Relaxed structures from a DFT study of Ni(CH2CHCH)Cp adsorbed on Al-terminated NiAl(100)

They can include metastable forms and reference structures, such as a clean host or a free molecule. Learned potentials proposed many of the starting structures, and made any amorphous part.

A slab (Al48C8H9Ni37), relaxed in rev-vdW-DF2 with the first 48 atoms held:
102
Lattice="10.3862 0 0 -3.9947 9.5872 0 0 0 25" pbc="T T F"
Al 1.997 0.4 6
Al 5.992 1.198 6
Al -0.399 1.997 6
Al 3.595 2.796 6
Al 7.59 3.595 6
Al 1.198 4.394 6
Al 5.193 5.193 6
Al -1.198 5.992 6
Al 2.796 6.791 6
Al 6.791 7.59 6
Al 0.399 8.389 6
Al 4.394 9.188 6
Ni 0 0 7.44
Ni 3.995 0.799 7.44
Ni 7.989 1.598 7.44
Ni 1.598 2.397 7.44
Ni 5.593 3.196 7.44
Ni -0.799 3.995 7.44
Ni 3.196 4.794 7.44
Ni 7.19 5.593 7.44
Ni 0.799 6.392 7.44
Ni 4.794 7.19 7.44
Ni -1.598 7.989 7.44
Ni 2.397 8.788 7.44
Al 1.997 0.4 8.881
Al 5.992 1.198 8.881
Al -0.399 1.997 8.881
Al 3.595 2.796 8.881
Al 7.59 3.595 8.881
Al 1.198 4.394 8.881
Al 5.193 5.193 8.881
Al -1.198 5.992 8.881
Al 2.796 6.791 8.881
Al 6.791 7.59 8.881
Al 0.399 8.389 8.881
Al 4.394 9.188 8.881
Ni 0 0 10.321
Ni 3.995 0.799 10.321
Ni 7.989 1.598 10.321
Ni 1.598 2.397 10.321
Ni 5.593 3.196 10.321
Ni -0.799 3.995 10.321
Ni 3.196 4.794 10.321
Ni 7.19 5.593 10.321
Ni 0.799 6.392 10.321
Ni 4.794 7.19 10.321
Ni -1.598 7.989 10.321
Ni 2.397 8.788 10.321
Al 5.97 1.193 11.741
Al 4.404 9.174 11.739
Al 1.985 0.415 11.78
Al -0.409 2.015 11.757
Al 3.587 2.794 11.771
Al 7.599 3.59 11.752
Al 1.211 4.421 11.779
Al 5.205 5.174 11.779
Al -1.177 6.02 11.778
Al 2.791 6.763 11.766
Al 6.799 7.591 11.76
Al 0.383 8.374 11.767
Ni 2.396 8.768 13.105
Ni 10.349 0.027 13.235
Ni 3.998 0.765 13.243
Ni 7.932 1.522 13.182
Ni 1.553 2.469 13.237
Ni 5.6 3.123 13.245
Ni -0.765 4.072 13.22
Ni 7.266 5.582 13.209
Ni 4.782 7.188 13.2
Ni 3.205 4.781 13.286
Ni -1.606 8.016 13.273
Ni 0.814 6.4 13.353
Al 7.62 3.543 14.526
Al 1.95 0.455 14.612
Al -0.467 2.037 14.55
Al 3.591 2.776 14.587
Al 5.271 5.168 14.588
Al 6.768 7.588 14.557
Al 4.403 9.187 14.635
Al 5.985 1.152 14.661
Al -1.222 6.037 14.749
Al 2.928 6.819 14.659
Al 0.398 8.462 14.662
Al 1.197 4.386 14.753
Ni 1.089 6.762 16.079
C 6.173 0.226 16.473
C 3.525 9.008 16.456
C 1.03 4.764 16.682
C -1.41 5.574 16.709
H 8.382 4.632 16.809
C 3.118 7.582 16.87
C 1.128 8.791 16.961
H 6.217 1.025 17.238
H -1.983 6.347 17.249
H 4.212 9.405 17.228
H 1.885 4.554 17.344
C -0.045 5.409 17.3
H 3.89 6.918 17.273
H 0.215 9.171 17.431
C 1.846 7.69 17.567
H 0.042 5.63 18.375
H 1.605 7.215 18.519

A slab (Al48C8H9Ni37), relaxed in rev-vdW-DF2 with the first 48 atoms held:
102
Lattice="10.3862 0 0 -3.9947 9.5872 0 0 0 25" pbc="T T F"
Al 1.997 0.4 6
Al 5.992 1.198 6
Al -0.399 1.997 6
Al 3.595 2.796 6
Al 7.59 3.595 6
Al 1.198 4.394 6
Al 5.193 5.193 6
Al -1.198 5.992 6
Al 2.796 6.791 6
Al 6.791 7.59 6
Al 0.399 8.389 6
Al 4.394 9.188 6
Ni 0 0 7.44
Ni 3.995 0.799 7.44
Ni 7.989 1.598 7.44
Ni 1.598 2.397 7.44
Ni 5.593 3.196 7.44
Ni -0.799 3.995 7.44
Ni 3.196 4.794 7.44
Ni 7.19 5.593 7.44
Ni 0.799 6.392 7.44
Ni 4.794 7.19 7.44
Ni -1.598 7.989 7.44
Ni 2.397 8.788 7.44
Al 1.997 0.4 8.881
Al 5.992 1.198 8.881
Al -0.399 1.997 8.881
Al 3.595 2.796 8.881
Al 7.59 3.595 8.881
Al 1.198 4.394 8.881
Al 5.193 5.193 8.881
Al -1.198 5.992 8.881
Al 2.796 6.791 8.881
Al 6.791 7.59 8.881
Al 0.399 8.389 8.881
Al 4.394 9.188 8.881
Ni 0 0 10.321
Ni 3.995 0.799 10.321
Ni 7.989 1.598 10.321
Ni 1.598 2.397 10.321
Ni 5.593 3.196 10.321
Ni -0.799 3.995 10.321
Ni 3.196 4.794 10.321
Ni 7.19 5.593 10.321
Ni 0.799 6.392 10.321
Ni 4.794 7.19 10.321
Ni -1.598 7.989 10.321
Ni 2.397 8.788 10.321
Al 5.988 1.197 11.726
Al 7.57 3.616 11.743
Al -1.216 5.99 11.739
Al 0.396 8.393 11.742
Al 1.999 0.39 11.784
Al -0.379 1.984 11.755
Al 3.563 2.786 11.772
Al 1.214 4.376 11.76
Al 5.185 5.228 11.791
Al 2.822 6.778 11.757
Al 6.793 7.607 11.786
Al 4.42 9.184 11.776
Ni 5.543 3.195 13.129
Ni -0.796 3.975 13.124
Ni 0.778 6.367 13.137
Ni 2.42 8.777 13.112
Ni 7.995 1.633 13.166
Ni -1.538 7.93 13.235
Ni 0.001 0.042 13.264
Ni 4.011 0.784 13.251
Ni 1.563 2.395 13.348
Ni 3.189 4.783 13.283
Ni 7.185 5.638 13.279
Ni 4.813 7.255 13.36
Al 5.988 1.141 14.518
Al 2.033 0.343 14.601
Al 7.507 3.67 14.565
Al -1.133 5.886 14.628
Al 2.752 6.837 14.575
Al 6.853 7.644 14.63
Al 0.456 8.343 14.586
Al -0.453 2.047 14.667
Al 3.617 2.77 14.675
Al 1.192 4.45 14.653
Al 5.176 5.211 14.681
Al 4.353 9.242 14.697
Ni 7.809 1.754 15.812
C 0.233 4.85 16.377
C 5.437 4.281 16.484
C 4.362 3.181 16.633
H 0.589 2.006 16.662
C 6.79 3.536 16.71
C -0.422 2.447 16.799
H 0.369 5.811 16.899
H 3.425 3.48 17.129
C -0.359 3.859 17.144
C 5.034 2.032 17.201
C 6.415 2.219 17.286
H 7.534 4.119 17.265
H 5.338 5.027 17.298
H 4.521 1.138 17.563
H 9.461 1.819 17.55
H 7.033 1.607 17.957
H -0.849 4.148 18.087

A slab (Al48C8H9Ni37), relaxed in rev-vdW-DF2 with the first 48 atoms held:
102
Lattice="10.3862 0 0 -3.9947 9.5872 0 0 0 25" pbc="T T F"
Al 1.997 0.4 6
Al 5.992 1.198 6
Al -0.399 1.997 6
Al 3.595 2.796 6
Al 7.59 3.595 6
Al 1.198 4.394 6
Al 5.193 5.193 6
Al -1.198 5.992 6
Al 2.796 6.791 6
Al 6.791 7.59 6
Al 0.399 8.389 6
Al 4.394 9.188 6
Ni 0 0 7.44
Ni 3.995 0.799 7.44
Ni 7.989 1.598 7.44
Ni 1.598 2.397 7.44
Ni 5.593 3.196 7.44
Ni -0.799 3.995 7.44
Ni 3.196 4.794 7.44
Ni 7.19 5.593 7.44
Ni 0.799 6.392 7.44
Ni 4.794 7.19 7.44
Ni -1.598 7.989 7.44
Ni 2.397 8.788 7.44
Al 1.997 0.4 8.881
Al 5.992 1.198 8.881
Al -0.399 1.997 8.881
Al 3.595 2.796 8.881
Al 7.59 3.595 8.881
Al 1.198 4.394 8.881
Al 5.193 5.193 8.881
Al -1.198 5.992 8.881
Al 2.796 6.791 8.881
Al 6.791 7.59 8.881
Al 0.399 8.389 8.881
Al 4.394 9.188 8.881
Ni 0 0 10.321
Ni 3.995 0.799 10.321
Ni 7.989 1.598 10.321
Ni 1.598 2.397 10.321
Ni 5.593 3.196 10.321
Ni -0.799 3.995 10.321
Ni 3.196 4.794 10.321
Ni 7.19 5.593 10.321
Ni 0.799 6.392 10.321
Ni 4.794 7.19 10.321
Ni -1.598 7.989 10.321
Ni 2.397 8.788 10.321
Al 1.978 0.42 11.733
Al 3.596 2.779 11.743
Al 5.974 1.179 11.759
Al -0.431 1.997 11.774
Al 7.605 3.607 11.754
Al 1.206 4.397 11.766
Al 5.217 5.218 11.758
Al -1.192 5.984 11.759
Al 2.833 6.792 11.777
Al 6.758 7.59 11.765
Al 0.415 8.379 11.754
Al 4.386 9.177 11.8
Ni -1.625 8.017 13.043
Ni 3.933 0.697 13.217
Ni 7.896 1.604 13.243
Ni 1.556 2.403 13.212
Ni 5.617 3.225 13.194
Ni 3.278 4.778 13.192
Ni 0.811 6.415 13.164
Ni -3.959 9.572 13.239
Ni -0.792 4.018 13.297
Ni 7.231 5.652 13.276
Ni 2.369 8.732 13.284
Ni 4.852 7.185 13.404
Al 3.598 2.797 14.5
Al 5.933 1.165 14.572
Al -0.449 1.99 14.587
Al 7.561 3.6 14.595
Al 1.258 4.41 14.588
Al 5.234 5.156 14.644
Al -1.147 5.985 14.649
Al 2.771 6.737 14.623
Al 4.407 9.219 14.624
Al 1.958 0.451 14.661
Al 6.916 7.637 14.736
Al 0.278 8.279 14.777
Ni 3.994 0.919 15.86
C -0.948 7.265 16.143
C -2.277 7.991 16.43
C -2.042 9.508 16.654
C 5.551 4.654 16.837
C 6.802 3.895 16.884
H 1.078 0.454 17.07
C 6.474 2.546 17.132
C 4.5 3.721 17.097
H 7.777 4.351 17.073
H 5.491 5.707 17.128
H -0.391 6.987 17.058
C 5.053 2.42 17.214
H 3.451 3.981 17.236
H 7.189 1.735 17.271
H -2.757 7.55 17.328
H 2.767 0.042 17.411
H 4.522 1.548 17.653

A slab (Al48C8H9Ni37), relaxed in rev-vdW-DF2 with the first 48 atoms held:
102
Lattice="10.3862 0 0 -3.9947 9.5872 0 0 0 25" pbc="T T F"
Al 1.997 0.4 6
Al 5.992 1.198 6
Al -0.399 1.997 6
Al 3.595 2.796 6
Al 7.59 3.595 6
Al 1.198 4.394 6
Al 5.193 5.193 6
Al -1.198 5.992 6
Al 2.796 6.791 6
Al 6.791 7.59 6
Al 0.399 8.389 6
Al 4.394 9.188 6
Ni 0 0 7.44
Ni 3.995 0.799 7.44
Ni 7.989 1.598 7.44
Ni 1.598 2.397 7.44
Ni 5.593 3.196 7.44
Ni -0.799 3.995 7.44
Ni 3.196 4.794 7.44
Ni 7.19 5.593 7.44
Ni 0.799 6.392 7.44
Ni 4.794 7.19 7.44
Ni -1.598 7.989 7.44
Ni 2.397 8.788 7.44
Al 1.997 0.4 8.881
Al 5.992 1.198 8.881
Al -0.399 1.997 8.881
Al 3.595 2.796 8.881
Al 7.59 3.595 8.881
Al 1.198 4.394 8.881
Al 5.193 5.193 8.881
Al -1.198 5.992 8.881
Al 2.796 6.791 8.881
Al 6.791 7.59 8.881
Al 0.399 8.389 8.881
Al 4.394 9.188 8.881
Ni 0 0 10.321
Ni 3.995 0.799 10.321
Ni 7.989 1.598 10.321
Ni 1.598 2.397 10.321
Ni 5.593 3.196 10.321
Ni -0.799 3.995 10.321
Ni 3.196 4.794 10.321
Ni 7.19 5.593 10.321
Ni 0.799 6.392 10.321
Ni 4.794 7.19 10.321
Ni -1.598 7.989 10.321
Ni 2.397 8.788 10.321
Al 3.569 2.773 11.738
Al 5.211 5.218 11.742
Al 1.975 0.406 11.755
Al 6.007 1.191 11.756
Al -0.41 1.996 11.789
Al 7.598 3.587 11.768
Al 1.18 4.402 11.758
Al -1.196 5.968 11.763
Al 2.796 6.803 11.757
Al 6.788 7.603 11.773
Al 0.425 8.396 11.753
Al 4.396 9.183 11.789
Ni 5.537 3.215 13.122
Ni 3.223 4.774 13.112
Ni -1.554 7.976 13.134
Ni 3.999 0.785 13.21
Ni 1.543 2.434 13.244
Ni 7.211 5.604 13.249
Ni 0.774 6.422 13.226
Ni 10.335 0.022 13.319
Ni 8.011 1.56 13.266
Ni -0.81 3.974 13.325
Ni 4.797 7.201 13.261
Ni 2.422 8.794 13.307
Al 2.051 0.425 14.525
Al 5.957 1.264 14.56
Al 3.58 2.812 14.575
Al 7.502 3.569 14.569
Al 1.252 4.439 14.578
Al 5.181 5.173 14.585
Al 2.804 6.715 14.559
Al 6.846 7.536 14.626
Al -1.2 5.983 14.673
Al 0.408 8.405 14.662
Al -0.415 2.024 14.768
Al 4.384 9.13 14.781
Ni -3.536 9.316 16.078
C -1.373 6.858 16.521
C -0.292 7.953 16.614
C -0.325 1.599 16.693
H 7.238 0.571 16.8
C 4.15 9.499 16.77
C -2.675 7.571 16.939
H 0.674 7.626 17.035
C 9.322 0.617 17.349
H 0.412 2.124 17.319
H -1.182 6.06 17.265
H 3.897 8.592 17.342
C -0.909 9.063 17.314
H 6.945 6.948 17.414
C -2.26 8.815 17.6
H 3.632 0.354 17.667
H 9.516 0.443 18.42
H -2.782 9.315 18.416
